Relaxed structures from a DFT study of As at the coincidence interface of Cu(111) with bcc Ta(110)

They can include metastable forms and reference structures, such as a clean host or a free molecule. Learned potentials proposed many of the starting structures, and made any amorphous part.

A periodic cell (AsCu97Ta40), relaxed in r2SCAN with the first 24 atoms held:
138
Lattice="7.5846 4.379 0 -2.5282 8.7579 0 0.9129 1.7468 23.9855" pbc="T T T"
Ta 0.338 3.872 20.048
Ta 3.619 4.77 20.002
Ta 6.896 5.652 20.015
Ta 4.634 7.392 20.05
Ta -0.975 8.268 20.037
Ta 0.043 10.903 19.997
Ta 3.338 11.817 20.033
Ta 1.357 6.507 20.109
Ta 2.33 9.189 20.098
Ta 5.619 10.016 20.083
Cu 1.108 2.26 22.237
Cu 2.27 4.449 22.222
Cu 5.094 4.63 22.236
Cu 1.385 11.192 22.22
Cu 3.554 6.615 22.31
Cu 6.22 6.824 22.319
Cu 0.084 9.008 22.298
Cu 5.026 13.202 22.303
Cu 4.904 8.844 22.408
Cu 3.815 10.988 22.425
Cu 6.289 11.154 22.401
Cu 7.389 9.021 22.455
Cu 1.112 6.769 22.619
Cu 2.482 8.844 22.604
Cu 2.82 2.105 0.332
Cu 0.262 2.057 0.411
Cu 4.074 4.263 0.4
Cu 6.601 4.252 0.392
Cu -0.959 8.685 0.371
Cu 2.817 10.827 0.413
Cu 1.534 4.226 0.501
Cu 5.322 6.433 0.503
Cu 4.087 8.617 0.512
Cu 1.545 8.664 0.503
Cu 5.364 10.855 0.451
Cu -1.018 4.255 0.592
Cu 2.818 6.4 0.555
Cu 0.257 6.475 0.598
Cu 1.579 1.373 2.461
Cu 2.839 3.546 2.496
Cu 5.363 3.548 2.478
Cu 6.626 5.73 2.503
Cu 1.556 10.13 2.506
Cu 4.074 10.113 2.52
Cu 5.361 12.317 2.486
Cu 0.29 3.529 2.552
Cu -1.007 5.732 2.597
Cu 1.538 5.719 2.582
Cu 4.086 5.717 2.556
Cu 0.274 7.943 2.563
Cu 2.797 7.914 2.565
Cu 5.319 7.905 2.589
Cu 0.323 0.643 4.543
Cu 1.583 2.829 4.561
Cu 4.107 2.83 4.561
Cu 0.274 5.007 4.62
Cu 2.823 5.016 4.595
Cu 5.372 5.014 4.561
Cu -0.983 7.202 4.623
Cu 1.536 7.197 4.635
Cu 4.062 7.194 4.63
Cu 6.615 7.201 4.593
Cu 0.302 9.398 4.593
Cu 2.813 9.381 4.603
Cu 5.318 9.379 4.64
Cu 4.098 11.577 4.562
Cu 0.325 2.117 6.596
Cu 2.844 2.106 6.631
Cu 1.56 4.309 6.627
Cu 4.106 4.309 6.607
Cu 6.649 4.288 6.589
Cu 5.356 6.489 6.633
Cu 2.841 10.836 6.631
Cu 0.278 6.472 6.705
Cu 2.804 6.484 6.699
Cu 4.065 8.647 6.734
Cu -0.967 8.665 6.666
Cu 1.556 8.655 6.704
Cu 6.604 8.673 6.679
Cu 5.346 10.844 6.694
Cu 2.818 3.619 8.628
Cu 5.381 3.555 8.596
Cu 6.669 5.761 8.59
Cu 1.556 1.388 8.686
Cu 0.33 3.581 8.669
Cu 4.106 5.805 8.691
Cu 1.568 10.147 8.698
Cu 5.326 12.292 8.748
Cu -0.952 5.761 8.804
Cu 1.566 5.761 8.779
Cu 0.271 7.943 8.768
Cu 5.397 7.954 8.771
Cu 4.108 10.105 8.779
Cu 2.824 7.929 8.868
Cu 4.033 3.014 10.595
Cu 5.451 4.999 10.552
Cu 6.76 7.12 10.709
Cu 1.633 2.899 10.762
Cu 0.191 9.542 10.785
Cu 5.312 13.735 10.787
Cu 0.373 4.911 10.852
Cu 2.989 5.182 10.869
Cu -1.024 7.312 10.891
Cu 3.923 11.489 10.895
Cu 1.405 7.071 10.96
Cu 4.343 7.28 10.986
Cu 5.533 9.483 10.962
As 2.567 9.213 11.115
Ta 0.959 1.696 13.102
Ta 1.948 4.306 13.127
Ta 5.215 5.187 13.068
Ta 6.247 7.826 13.144
Ta 1.705 11.285 13.088
Ta -0.328 6.048 13.17
Ta 2.953 6.92 13.187
Ta 0.675 8.633 13.193
Ta 4.043 9.572 13.207
Ta 5.028 12.211 13.161
Ta 0.322 3.878 15.434
Ta 3.609 4.74 15.399
Ta 6.889 5.637 15.394
Ta 0.071 10.875 15.402
Ta 3.352 11.766 15.42
Ta 1.333 6.5 15.47
Ta 4.614 7.368 15.46
Ta -0.951 8.251 15.46
Ta 2.352 9.132 15.48
Ta 5.626 10.005 15.487
Ta 0.957 1.7 17.72
Ta 1.967 4.33 17.733
Ta 5.243 5.204 17.719
Ta 1.703 11.331 17.724
Ta 4.996 12.212 17.749
Ta -0.309 6.068 17.8
Ta 2.968 6.962 17.783
Ta 6.259 7.823 17.76
Ta 0.699 8.702 17.778
Ta 3.982 9.591 17.796

A periodic cell (AsCu97Ta40), relaxed in r2SCAN with the first 24 atoms held:
138
Lattice="7.5846 4.379 0 -2.5282 8.7579 0 0.9129 1.7468 23.9855" pbc="T T T"
Ta 0.338 3.872 20.048
Ta 3.619 4.77 20.002
Ta 6.896 5.652 20.015
Ta 4.634 7.392 20.05
Ta -0.975 8.268 20.037
Ta 0.043 10.903 19.997
Ta 3.338 11.817 20.033
Ta 1.357 6.507 20.109
Ta 2.33 9.189 20.098
Ta 5.619 10.016 20.083
Cu 1.108 2.26 22.237
Cu 2.27 4.449 22.222
Cu 5.094 4.63 22.236
Cu 1.385 11.192 22.22
Cu 3.554 6.615 22.31
Cu 6.22 6.824 22.319
Cu 0.084 9.008 22.298
Cu 5.026 13.202 22.303
Cu 4.904 8.844 22.408
Cu 3.815 10.988 22.425
Cu 6.289 11.154 22.401
Cu 7.389 9.021 22.455
Cu 1.112 6.769 22.619
Cu 2.482 8.844 22.604
Cu 2.828 2.083 0.335
Cu 0.27 2.036 0.411
Cu 4.083 4.24 0.399
Cu 6.609 4.229 0.391
Cu -0.949 8.665 0.371
Cu 2.828 10.806 0.415
Cu 1.542 4.202 0.496
Cu 5.332 6.411 0.505
Cu 1.553 8.641 0.505
Cu 4.097 8.593 0.51
Cu 5.373 10.832 0.452
Cu -1.01 4.233 0.593
Cu 2.824 6.375 0.551
Cu 0.268 6.454 0.602
Cu 1.594 1.332 2.462
Cu 2.853 3.505 2.494
Cu 5.379 3.509 2.477
Cu 6.643 5.688 2.503
Cu 1.574 10.088 2.502
Cu 4.093 10.071 2.52
Cu 5.381 12.278 2.482
Cu 0.305 3.49 2.55
Cu -0.988 5.692 2.6
Cu 1.553 5.674 2.584
Cu 4.099 5.675 2.554
Cu 0.292 7.902 2.57
Cu 2.814 7.87 2.562
Cu 5.336 7.862 2.593
Cu 0.349 0.584 4.545
Cu 4.132 2.772 4.549
Cu 1.603 2.775 4.561
Cu 0.296 4.949 4.631
Cu 2.842 4.952 4.599
Cu 5.394 4.959 4.562
Cu -0.958 7.142 4.631
Cu 1.562 7.13 4.633
Cu 4.084 7.13 4.635
Cu 6.639 7.141 4.595
Cu 0.327 9.342 4.59
Cu 2.839 9.32 4.595
Cu 5.346 9.321 4.641
Cu 4.125 11.523 4.551
Cu 0.355 2.044 6.602
Cu 2.876 2.04 6.62
Cu 1.584 4.232 6.649
Cu 4.138 4.228 6.6
Cu 6.684 4.219 6.584
Cu 5.389 6.415 6.642
Cu 2.872 10.764 6.608
Cu 0.31 6.397 6.723
Cu 2.836 6.393 6.716
Cu -0.928 8.594 6.667
Cu 1.592 8.569 6.679
Cu 4.103 8.573 6.722
Cu 6.629 8.591 6.69
Cu 5.363 10.767 6.696
Cu 2.869 3.541 8.639
Cu 6.709 5.671 8.604
Cu 2.91 12.216 8.571
Cu 0.35 3.491 8.704
Cu 4.172 5.687 8.7
Cu 1.608 10.028 8.659
Cu -0.933 10.081 8.674
Cu 5.378 12.208 8.734
Cu -0.953 5.664 8.783
Cu 1.598 5.658 8.814
Cu 2.882 7.827 8.822
Cu 0.332 7.878 8.768
Cu 5.42 7.858 8.796
Cu 4.096 9.997 8.808
Cu 1.623 11.552 10.537
Cu 5.516 4.863 10.577
Cu 0.237 9.511 10.746
Cu 1.721 2.881 10.784
Cu 6.817 6.977 10.76
Cu 5.395 13.642 10.77
Cu 0.263 4.78 10.901
Cu 3.114 5.021 10.921
Cu -0.987 7.217 10.874
Cu 5.418 9.398 10.934
Cu 4.006 11.411 10.877
Cu 4.398 7.19 10.982
Cu 2.679 9.215 10.96
As 1.436 6.908 11.091
Ta 0.94 1.726 13.095
Ta 1.909 4.34 13.147
Ta 5.223 5.241 13.083
Ta 6.222 7.867 13.144
Ta 1.683 11.328 13.059
Ta 5.003 12.244 13.144
Ta -0.359 6.072 13.213
Ta 2.992 6.982 13.207
Ta 0.693 8.7 13.15
Ta 3.992 9.619 13.203
Ta 0.307 3.907 15.436
Ta 3.598 4.77 15.412
Ta 6.885 5.662 15.4
Ta -0.953 8.284 15.442
Ta 0.057 10.906 15.386
Ta 3.338 11.796 15.411
Ta 1.33 6.532 15.485
Ta 4.603 7.405 15.472
Ta 2.332 9.169 15.467
Ta 5.607 10.036 15.486
Ta 0.952 1.711 17.717
Ta 1.96 4.343 17.737
Ta 5.242 5.213 17.72
Ta 1.697 11.345 17.721
Ta 4.995 12.227 17.749
Ta -0.317 6.084 17.802
Ta 2.965 6.976 17.788
Ta 6.253 7.837 17.764
Ta 0.695 8.713 17.772
Ta 3.973 9.604 17.791

A periodic cell (AsCu97Ta40), relaxed in r2SCAN with the first 24 atoms held:
138
Lattice="7.5846 4.379 0 -2.5282 8.7579 0 0.9129 1.7468 23.9855" pbc="T T T"
Ta 0.338 3.872 20.048
Ta 3.619 4.77 20.002
Ta 6.896 5.652 20.015
Ta 4.634 7.392 20.05
Ta -0.975 8.268 20.037
Ta 0.043 10.903 19.997
Ta 3.338 11.817 20.033
Ta 1.357 6.507 20.109
Ta 2.33 9.189 20.098
Ta 5.619 10.016 20.083
Cu 1.108 2.26 22.237
Cu 2.27 4.449 22.222
Cu 5.094 4.63 22.236
Cu 1.385 11.192 22.22
Cu 3.554 6.615 22.31
Cu 6.22 6.824 22.319
Cu 0.084 9.008 22.298
Cu 5.026 13.202 22.303
Cu 4.904 8.844 22.408
Cu 3.815 10.988 22.425
Cu 6.289 11.154 22.401
Cu 7.389 9.021 22.455
Cu 1.112 6.769 22.619
Cu 2.482 8.844 22.604
Cu 2.816 2.1 0.334
Cu 0.258 2.056 0.412
Cu 6.597 4.249 0.392
Cu 4.072 4.26 0.401
Cu -0.963 8.683 0.37
Cu 2.814 10.824 0.413
Cu 1.532 4.222 0.5
Cu 5.32 6.431 0.504
Cu 4.083 8.613 0.513
Cu 1.541 8.66 0.503
Cu 5.36 10.852 0.451
Cu -1.022 4.253 0.591
Cu 2.813 6.396 0.554
Cu 0.254 6.473 0.598
Cu 1.57 1.365 2.46
Cu 2.833 3.537 2.493
Cu 5.357 3.54 2.481
Cu 6.621 5.724 2.505
Cu 1.551 10.122 2.507
Cu 4.069 10.107 2.519
Cu 5.355 12.31 2.484
Cu 0.284 3.525 2.553
Cu -1.012 5.727 2.597
Cu 1.531 5.712 2.584
Cu 4.08 5.712 2.552
Cu 0.266 7.937 2.565
Cu 2.79 7.907 2.565
Cu 5.315 7.899 2.588
Cu 0.313 0.63 4.545
Cu 1.575 2.818 4.558
Cu 4.099 2.818 4.563
Cu 0.265 4.999 4.627
Cu 2.817 5 4.588
Cu 5.362 5.005 4.56
Cu -0.994 7.191 4.628
Cu 1.524 7.183 4.635
Cu 4.053 7.186 4.627
Cu 6.607 7.194 4.594
Cu 0.291 9.39 4.589
Cu 2.808 9.372 4.602
Cu 5.313 9.372 4.639
Cu 4.092 11.566 4.563
Cu 0.315 2.1 6.593
Cu 2.837 2.094 6.634
Cu 1.552 4.291 6.625
Cu 4.098 4.291 6.61
Cu 6.636 4.274 6.589
Cu 5.345 6.474 6.625
Cu 2.831 10.823 6.631
Cu 0.266 6.463 6.721
Cu 2.789 6.463 6.685
Cu 1.546 8.642 6.686
Cu 4.056 8.637 6.731
Cu -0.971 8.655 6.667
Cu 6.591 8.662 6.69
Cu 5.328 10.83 6.711
Cu 2.819 3.609 8.633
Cu 6.648 5.746 8.59
Cu 2.848 12.28 8.602
Cu 1.546 1.387 8.682
Cu 0.32 3.558 8.672
Cu 4.086 5.785 8.678
Cu 1.561 10.103 8.707
Cu 5.329 12.305 8.735
Cu 1.55 5.736 8.783
Cu -0.973 5.755 8.801
Cu 0.292 7.944 8.778
Cu 2.802 7.899 8.848
Cu 5.373 7.915 8.75
Cu 4.053 10.075 8.81
Cu 5.401 4.991 10.539
Cu 4.032 2.919 10.593
Cu 6.764 7.053 10.72
Cu 1.622 2.918 10.764
Cu 0.161 9.549 10.776
Cu 5.277 13.693 10.794
Cu 0.362 4.932 10.871
Cu 2.985 5.144 10.871
Cu 1.501 7.125 10.947
Cu -0.933 7.365 10.899
Cu 3.881 11.508 10.912
Cu 4.283 7.315 10.96
Cu 2.554 9.326 10.982
As 5.511 9.591 11.08
Ta 0.958 1.701 13.1
Ta 1.941 4.315 13.135
Ta 5.241 5.206 13.059
Ta 6.247 7.834 13.144
Ta 1.718 11.299 13.096
Ta -0.297 6.095 13.206
Ta 2.956 6.93 13.201
Ta 0.727 8.677 13.153
Ta 3.962 9.572 13.205
Ta 5.033 12.226 13.156
Ta 0.318 3.886 15.434
Ta 3.611 4.749 15.404
Ta 6.893 5.643 15.389
Ta -0.943 8.264 15.443
Ta 0.066 10.885 15.403
Ta 3.355 11.776 15.426
Ta 1.336 6.512 15.482
Ta 4.616 7.38 15.459
Ta 2.348 9.144 15.482
Ta 5.619 10.018 15.481
Ta 0.953 1.703 17.72
Ta 1.964 4.332 17.736
Ta 5.245 5.206 17.718
Ta 1.702 11.338 17.725
Ta -0.311 6.072 17.801
Ta 2.971 6.965 17.781
Ta 6.257 7.829 17.76
Ta 0.699 8.706 17.777
Ta 3.981 9.595 17.796
Ta 5 12.216 17.752

A periodic cell (AsCu97Ta40), relaxed in r2SCAN with the first 24 atoms held:
138
Lattice="7.5846 4.379 0 -2.5282 8.7579 0 0.9129 1.7468 23.9855" pbc="T T T"
Ta 0.338 3.872 20.048
Ta 3.619 4.77 20.002
Ta 6.896 5.652 20.015
Ta 4.634 7.392 20.05
Ta -0.975 8.268 20.037
Ta 0.043 10.903 19.997
Ta 3.338 11.817 20.033
Ta 1.357 6.507 20.109
Ta 2.33 9.189 20.098
Ta 5.619 10.016 20.083
Cu 1.108 2.26 22.237
Cu 2.27 4.449 22.222
Cu 5.094 4.63 22.236
Cu 1.385 11.192 22.22
Cu 3.554 6.615 22.31
Cu 6.22 6.824 22.319
Cu 0.084 9.008 22.298
Cu 5.026 13.202 22.303
Cu 4.904 8.844 22.408
Cu 3.815 10.988 22.425
Cu 6.289 11.154 22.401
Cu 7.389 9.021 22.455
Cu 1.112 6.769 22.619
Cu 2.482 8.844 22.604
Cu 2.824 2.087 0.336
Cu 0.266 2.04 0.41
Cu 4.08 4.245 0.399
Cu 6.603 4.235 0.391
Cu -0.956 8.667 0.372
Cu 2.822 10.811 0.414
Cu 1.536 4.207 0.497
Cu 5.326 6.417 0.505
Cu 1.548 8.645 0.503
Cu 4.092 8.598 0.51
Cu 5.367 10.837 0.451
Cu -1.014 4.238 0.593
Cu 2.818 6.378 0.552
Cu 0.261 6.457 0.6
Cu 1.584 1.338 2.459
Cu 2.845 3.513 2.49
Cu 5.371 3.516 2.478
Cu 6.634 5.697 2.505
Cu 1.565 10.093 2.503
Cu 4.084 10.078 2.518
Cu 5.368 12.285 2.482
Cu 0.296 3.496 2.553
Cu -0.999 5.7 2.601
Cu 1.541 5.681 2.586
Cu 4.091 5.682 2.552
Cu 0.283 7.908 2.567
Cu 2.805 7.877 2.561
Cu 5.327 7.871 2.593
Cu 0.336 0.594 4.545
Cu 4.117 2.78 4.547
Cu 1.594 2.78 4.556
Cu 0.278 4.955 4.635
Cu 2.829 4.963 4.594
Cu 5.381 4.971 4.561
Cu 1.549 7.141 4.633
Cu 4.073 7.142 4.632
Cu -0.974 7.155 4.627
Cu 6.624 7.154 4.601
Cu 2.829 9.327 4.595
Cu 5.332 9.331 4.646
Cu 0.314 9.351 4.589
Cu 4.111 11.53 4.553
Cu 2.862 2.046 6.627
Cu 0.34 2.055 6.596
Cu 1.566 4.237 6.639
Cu 4.119 4.234 6.588
Cu 6.666 4.226 6.579
Cu 5.37 6.429 6.648
Cu 2.856 10.771 6.608
Cu 0.292 6.409 6.71
Cu 2.818 6.409 6.703
Cu -0.942 8.606 6.671
Cu 1.575 8.584 6.677
Cu 4.083 8.584 6.736
Cu 6.609 8.606 6.71
Cu 5.354 10.782 6.7
Cu 2.843 3.548 8.636
Cu 6.694 5.68 8.598
Cu 2.877 12.223 8.567
Cu 0.331 3.5 8.704
Cu 4.135 5.675 8.664
Cu 1.598 10.031 8.677
Cu -0.945 10.098 8.676
Cu 5.361 12.235 8.73
Cu -0.939 5.69 8.799
Cu 1.577 5.672 8.801
Cu 2.824 7.834 8.837
Cu 0.318 7.87 8.775
Cu 5.384 7.875 8.803
Cu 4.092 10.037 8.802
Cu 5.511 4.837 10.557
Cu 1.572 11.587 10.552
Cu 0.237 9.443 10.738
Cu 1.703 2.85 10.788
Cu 6.816 7.021 10.773
Cu 5.377 13.675 10.774
Cu 0.372 4.857 10.887
Cu 3.048 5.082 10.888
Cu -1.014 7.25 10.864
Cu 3.971 11.406 10.891
Cu 1.398 7.059 10.969
Cu 2.633 9.259 10.974
Cu 5.51 9.472 10.96
As 4.41 7.296 11.122
Ta 0.94 1.726 13.101
Ta 5.238 5.229 13.075
Ta 1.711 11.332 13.071
Ta 5.012 12.242 13.145
Ta 1.925 4.344 13.152
Ta -0.309 6.113 13.172
Ta 2.918 6.974 13.204
Ta 6.261 7.902 13.187
Ta 0.702 8.707 13.159
Ta 3.995 9.628 13.195
Ta 0.316 3.914 15.45
Ta 3.603 4.774 15.409
Ta 6.883 5.667 15.4
Ta -0.954 8.286 15.445
Ta 0.063 10.906 15.395
Ta 3.344 11.799 15.41
Ta 1.327 6.539 15.49
Ta 4.602 7.41 15.471
Ta 2.341 9.173 15.475
Ta 5.618 10.043 15.471
Ta 0.951 1.711 17.72
Ta 1.964 4.344 17.734
Ta 5.241 5.217 17.719
Ta 1.7 11.345 17.723
Ta 4.993 12.227 17.749
Ta -0.316 6.086 17.8
Ta 2.966 6.977 17.787
Ta 6.255 7.84 17.765
Ta 0.697 8.717 17.774
Ta 3.978 9.606 17.796

A periodic cell (AsCu97Ta40), relaxed in r2SCAN with the first 24 atoms held:
138
Lattice="7.5846 4.379 0 -2.5282 8.7579 0 0.9129 1.7468 23.9855" pbc="T T T"
Ta 0.338 3.872 20.048
Ta 3.619 4.77 20.002
Ta 6.896 5.652 20.015
Ta 4.634 7.392 20.05
Ta -0.975 8.268 20.037
Ta 0.043 10.903 19.997
Ta 3.338 11.817 20.033
Ta 1.357 6.507 20.109
Ta 2.33 9.189 20.098
Ta 5.619 10.016 20.083
Cu 1.108 2.26 22.237
Cu 2.27 4.449 22.222
Cu 5.094 4.63 22.236
Cu 1.385 11.192 22.22
Cu 3.554 6.615 22.31
Cu 6.22 6.824 22.319
Cu 0.084 9.008 22.298
Cu 5.026 13.202 22.303
Cu 4.904 8.844 22.408
Cu 3.815 10.988 22.425
Cu 6.289 11.154 22.401
Cu 7.389 9.021 22.455
Cu 1.112 6.769 22.619
Cu 2.482 8.844 22.604
Cu 2.814 2.104 0.332
Cu 0.257 2.059 0.412
Cu 4.07 4.262 0.399
Cu 6.595 4.252 0.391
Cu -0.965 8.687 0.37
Cu 2.812 10.828 0.416
Cu 1.529 4.226 0.501
Cu 5.317 6.435 0.505
Cu 4.082 8.617 0.512
Cu 1.538 8.664 0.501
Cu 5.356 10.855 0.452
Cu -1.023 4.256 0.589
Cu 2.812 6.399 0.555
Cu 0.25 6.477 0.596
Cu 1.566 1.371 2.461
Cu 2.828 3.544 2.493
Cu 5.353 3.547 2.483
Cu 6.616 5.728 2.506
Cu 1.544 10.128 2.505
Cu 4.063 10.113 2.524
Cu 5.35 12.317 2.484
Cu 0.28 3.531 2.552
Cu -1.017 5.733 2.595
Cu 1.527 5.719 2.582
Cu 4.077 5.715 2.554
Cu 0.262 7.942 2.563
Cu 2.786 7.915 2.563
Cu 5.311 7.908 2.587
Cu 0.306 0.637 4.551
Cu 1.567 2.826 4.556
Cu 4.091 2.827 4.558
Cu 0.257 5.01 4.622
Cu 2.809 5.01 4.588
Cu 5.358 5.013 4.57
Cu -1.002 7.2 4.625
Cu 1.519 7.195 4.633
Cu 4.049 7.193 4.618
Cu 6.6 7.202 4.589
Cu 0.282 9.396 4.591
Cu 2.795 9.38 4.605
Cu 5.304 9.383 4.641
Cu 4.085 11.577 4.565
Cu 0.302 2.116 6.593
Cu 2.825 2.106 6.627
Cu 1.539 4.303 6.621
Cu 4.089 4.3 6.607
Cu 6.629 4.281 6.603
Cu 5.337 6.494 6.63
Cu 2.819 10.837 6.633
Cu 0.256 6.478 6.715
Cu 2.786 6.478 6.676
Cu 4.041 8.649 6.722
Cu -0.984 8.664 6.677
Cu 1.535 8.655 6.699
Cu 6.58 8.671 6.676
Cu 5.317 10.84 6.714
Cu 5.359 3.538 8.615
Cu 2.801 3.619 8.626
Cu 6.635 5.757 8.593
Cu 1.529 1.416 8.677
Cu 0.292 3.589 8.669
Cu 4.084 5.8 8.664
Cu 1.549 10.131 8.706
Cu 5.305 12.292 8.748
Cu -0.98 5.747 8.788
Cu 1.553 5.748 8.762
Cu 0.282 7.965 8.776
Cu 5.349 7.963 8.768
Cu 4.038 10.084 8.828
Cu 2.796 7.912 8.851
Cu 5.372 5.023 10.545
Cu 3.987 2.971 10.608
Cu 6.706 7.122 10.694
Cu 1.584 2.899 10.757
Cu 2.938 5.177 10.838
Cu 0.218 9.595 10.782
Cu 5.248 13.748 10.796
Cu 0.34 4.9 10.865
Cu 1.488 7.147 10.943
Cu 5.434 9.496 10.946
Cu 3.826 11.513 10.932
Cu 4.259 7.322 10.966
As -0.97 7.389 10.986
Cu 2.641 9.335 10.977
Ta 0.972 1.709 13.108
Ta 1.966 4.303 13.123
Ta 5.235 5.2 13.068
Ta 6.246 7.831 13.125
Ta 1.763 11.285 13.097
Ta -0.306 6.042 13.194
Ta 2.956 6.921 13.193
Ta 0.734 8.681 13.17
Ta 4.007 9.544 13.214
Ta 5.007 12.202 13.168
Ta 0.332 3.876 15.425
Ta 3.616 4.74 15.406
Ta 6.896 5.639 15.395
Ta -0.944 8.259 15.445
Ta 0.082 10.876 15.398
Ta 3.366 11.766 15.435
Ta 1.338 6.497 15.481
Ta 4.618 7.368 15.457
Ta 2.353 9.13 15.474
Ta 5.633 10.002 15.482
Ta 0.959 1.699 17.721
Ta 1.969 4.329 17.735
Ta 5.247 5.205 17.718
Ta 1.707 11.333 17.728
Ta -0.308 6.068 17.799
Ta 2.969 6.96 17.785
Ta 6.261 7.824 17.761
Ta 0.699 8.699 17.777
Ta 3.985 9.588 17.794
Ta 5.002 12.213 17.752

A periodic cell (AsCu97Ta40), relaxed in r2SCAN with the first 24 atoms held:
138
Lattice="7.5846 4.379 0 -2.5282 8.7579 0 0.9129 1.7468 23.9855" pbc="T T T"
Ta 0.338 3.872 20.048
Ta 3.619 4.77 20.002
Ta 6.896 5.652 20.015
Ta 4.634 7.392 20.05
Ta -0.975 8.268 20.037
Ta 0.043 10.903 19.997
Ta 3.338 11.817 20.033
Ta 1.357 6.507 20.109
Ta 2.33 9.189 20.098
Ta 5.619 10.016 20.083
Cu 1.108 2.26 22.237
Cu 2.27 4.449 22.222
Cu 5.094 4.63 22.236
Cu 1.385 11.192 22.22
Cu 3.554 6.615 22.31
Cu 6.22 6.824 22.319
Cu 0.084 9.008 22.298
Cu 5.026 13.202 22.303
Cu 4.904 8.844 22.408
Cu 3.815 10.988 22.425
Cu 6.289 11.154 22.401
Cu 7.389 9.021 22.455
Cu 1.112 6.769 22.619
Cu 2.482 8.844 22.604
Cu 2.83 2.068 0.333
Cu 0.27 2.022 0.408
Cu 4.085 4.226 0.4
Cu 6.611 4.216 0.388
Cu -0.948 8.65 0.374
Cu 2.827 10.793 0.413
Cu 1.539 4.185 0.495
Cu 2.825 6.357 0.547
Cu 5.332 6.397 0.506
Cu 1.556 8.628 0.505
Cu 4.098 8.578 0.509
Cu 5.374 10.817 0.451
Cu -1.008 4.218 0.592
Cu 0.269 6.437 0.601
Cu 1.596 1.306 2.456
Cu 2.853 3.477 2.488
Cu 5.383 3.484 2.476
Cu 6.645 5.662 2.504
Cu 4.095 10.046 2.514
Cu 1.576 10.063 2.499
Cu 5.382 12.251 2.479
Cu 0.301 3.46 2.554
Cu 1.554 5.644 2.581
Cu 4.1 5.647 2.555
Cu -0.986 5.664 2.602
Cu 2.818 7.839 2.559
Cu 5.337 7.835 2.595
Cu 0.297 7.871 2.564
Cu 0.354 0.547 4.54
Cu 4.135 2.739 4.543
Cu 1.602 2.734 4.556
Cu 0.297 4.904 4.631
Cu 2.845 4.91 4.599
Cu 5.396 4.923 4.565
Cu -0.953 7.105 4.625
Cu 1.57 7.082 4.629
Cu 4.089 7.09 4.642
Cu 6.631 7.099 4.609
Cu 0.331 9.3 4.571
Cu 2.844 9.279 4.58
Cu 5.347 9.284 4.643
Cu 4.133 11.486 4.55
Cu 0.351 1.992 6.603
Cu 1.584 4.176 6.65
Cu 4.144 4.182 6.606
Cu 0.353 10.735 6.587
Cu 2.883 10.711 6.587
Cu 4.166 12.933 6.575
Cu 0.317 6.34 6.705
Cu 2.845 6.337 6.728
Cu 5.38 6.359 6.675
Cu -0.916 8.545 6.664
Cu 1.599 8.509 6.651
Cu 4.101 8.523 6.725
Cu 6.63 8.541 6.697
Cu 5.381 10.722 6.701
Cu 2.879 3.433 8.59
Cu 6.704 5.613 8.624
Cu 1.622 9.943 8.611
Cu 2.931 12.149 8.55
Cu 0.349 3.426 8.723
Cu -0.919 10.032 8.663
Cu 5.392 12.174 8.726
Cu -0.917 5.611 8.798
Cu 1.59 5.588 8.808
Cu 4.15 5.614 8.758
Cu 0.351 7.784 8.757
Cu 2.862 7.771 8.848
Cu 5.421 7.8 8.795
Cu 4.121 9.946 8.786
Cu 1.673 11.409 10.486
Cu 5.606 4.742 10.622
Cu 0.289 9.369 10.689
Cu 1.756 2.803 10.795
Cu 6.809 6.933 10.795
Cu -0.962 7.141 10.84
Cu 5.465 13.615 10.772
Cu 0.26 4.772 10.919
Cu 5.429 9.333 10.913
Cu 4.066 11.326 10.854
Cu 1.469 6.971 10.977
Cu 4.359 7.184 10.986
Cu 2.705 9.146 10.966
As 3.251 4.983 11.104
Ta 1.719 11.367 13.043
Ta 0.922 1.757 13.107
Ta 5.25 5.313 13.127
Ta 0.703 8.736 13.133
Ta 4.986 12.273 13.127
Ta 1.87 4.383 13.184
Ta -0.336 6.144 13.192
Ta 2.944 7.032 13.214
Ta 6.247 7.926 13.154
Ta 3.99 9.645 13.187
Ta 3.593 4.803 15.43
Ta 6.881 5.693 15.415
Ta -0.961 8.31 15.432
Ta 0.059 10.933 15.386
Ta 3.334 11.825 15.407
Ta 0.302 3.938 15.465
Ta 1.318 6.57 15.492
Ta 4.598 7.44 15.464
Ta 2.327 9.201 15.459
Ta 5.607 10.069 15.477
Ta 0.951 1.722 17.717
Ta 1.96 4.356 17.743
Ta 5.238 5.227 17.726
Ta 1.697 11.356 17.718
Ta 4.99 12.237 17.747
Ta -0.317 6.098 17.8
Ta 2.963 6.991 17.792
Ta 6.248 7.853 17.767
Ta 0.692 8.727 17.77
Ta 3.971 9.619 17.792
